Cu-Al compound Cu$_{3}$Al (P6$_{3}$/mmc) / DFT (r2SCAN) / unscreened plasma energy of free electrons 8.24 eV / plasmonic quality −ε1/ε2 at 633 nm 2.8 / sunlight absorbed by an opaque piece 22 % / daylight through a 10 nm film 51 % / mean interband ε2 from 800 to 2500 nm 20